Simulation summary

With r2SCAN+rVV10, we obtain for a surface Hf atom (bonded to 5 O; 3.1 Å below the adsorbate-free surface's top heavy atom) beside reacted SiH2 (turned into H3OSi (with OH from the slab, on O)) on am-HfO2 with a surface OH concentration of 6.7 per nm² (surface coverage 0.84 nm⁻²) (remark: one small patch, and a learned potential made the glass; other products may be lower) a length of the shortest hafnium–oxygen bond of 2.04 Å and a distance from Hf to its farthest bonded O neighbor of 2.12 Å.